According to PBEsol ΔSCF on r²SCAN+rVV10 geometries, an O atom (in a molecule with no bond to the surface; bonded to S) of intact adsorbed MeSO3H on OH-terminated α-cristobalite SiO2(101) bearing 4.9 single Si–OH groups per square nanometer (adsorbed at an areal density of 0.61/nm²) (remark: its lab check passed, but had no case like this) has a binding energy E_b of the oxygen 1s level with respect to the vacuum level of the surface without adsorbates (calibrated to one measured line) of 537.85 eV and an O 1s chemical shift referenced to the substrate's own O 1s line of -0.09 eV.